First-principles data

[LDA (VWN)] Ca3FeO [Pm-3m]: density of states within about 0.4 eV of the Fermi energy = 1.359 states/eV per atom, spin polarisation of the electronic states near the Fermi level = -62.23 %, highest spin magnetic moment among all atomic sites = 2.783 μB
[HISS] trigonal Ti2HfCN2 [P-3m1], O_N center (site 3 of 3), 1 in every 16 substituted: density of states within about 0.4 eV of the Fermi energy = 0.258 states/eV per atom
[DFT (r2SCAN)] La2Co3NiSi4 [C222]: density of states within about 0.4 eV of the Fermi energy = 0.604 states/eV per atom, spin polarisation of the electronic states near the Fermi level = 16.31 %, highest spin magnetic moment among all atomic sites = 1.208 μB
[DFT (r2SCAN)] trigonal Nb3W2Mo4 [P-3m1], Ag_Mo center (next to 4 Nb and 4 W), 1 in every 16 substituted: density of states within about 0.4 eV of the Fermi energy = 0.552 states/eV per atom